DFT results

Within PET-OMat-S (machine-learned potential), a neutral Al vacancy (Vac_Al) (12-fold site) in Al8V4Sc (No. 139) (26-atom cell, chemical potentials of the pure elements) is found to have a defect formation energy of 2.7 eV. Within GGA-PBEsol, Al3Ga4P3As4 (No. 160) (remark: doubtful: it relaxed to a cell whose proportions differ from the given one's by over 8%) is found to have a theoretical widest gap near the Fermi level of 1.091 eV and a theoretical gap between filled and empty levels of 1.091 eV. A 2D sheet of W2HfO8 (No. 164) (2-layer stack) was studied in DFT-LDA, where its ionization energy equals 8.9 eV. The (100) surface of AgCu2Al2 (P4/mbm) (10.7 Å film) was studied in EAM (force field), where its surface energy equals 1.2 J/m2. Within r2SCAN meta-GGA, a Pd atom occupying an Ag lattice site (PdAg) (next to 4 Ag, 5 Co and 3 Cu) in Cu3Ag2Co2 (No. 8) (1-in-10 replacement) is found to have a substitution energy of -0.7 eV. Al3NiCo4 (No. 160) was studied in EAM (force field), where its elastic constant C11 equals 230.0 GPa, its elastic constant C12 equals 130.3 GPa, its elastic constant C13 equals 99.47 GPa, its elastic constant C33 equals 288.1 GPa and its elastic constant C44 equals 54.69 GPa. Within r2SCAN+SOC, W6Ta5Hf(001) surface (No. 71) (film 6.8 angstroms in thickness) is found to have a work function of 4.9 eV. The (110) surface of VMnAl2 (F-43m) (12.4 Å film) was studied in r2SCAN meta-GGA (remark: doubtful), where its work function equals 4.4 eV.